DFT results

| Compound | Space group | System | Functional | Remark | Result |
|---|---|---|---|---|---|
| cubic Ge (germanium) | Fd3̄m | Sn substituting for Ge at the Lomer dislocation, Burgers vector 1/2⟨110⟩, line along ⟨110⟩, glide plane (001), core structure: 5/7 ring, one defect per 16.1 Å of line | HSE06 on r2SCAN geometries | not checked against measurements; an electronic state is unsure; the crystal between the cell's cores is strongly sheared | most stable charge state at the dislocation core with the Fermi level 12% of the way up the gap 0.00 e; lowest-formation-energy charge state in the bulk crystal, E_F − E_V = 12% of E_g 0.00 e |
| cubic Si (silicon) | Fd3̄m | gallium replacing silicon at the Shockley partial of 30° character, Burgers vector 1/6⟨112⟩, line along ⟨110⟩, glide plane (111), core structure: glide set, with its core atoms paired along the line, one defect per 15.4 Å of line | HSE06 on r2SCAN geometries | not checked against measurements | ground-state charge of the core-segregated defect with E_F at the middle of the band gap -1 e; most stable charge state in the bulk with the Fermi level at mid-gap -1 e; (0/-1) transition level above the bulk valence band maximum for the defect at the dislocation core 0.22 eV |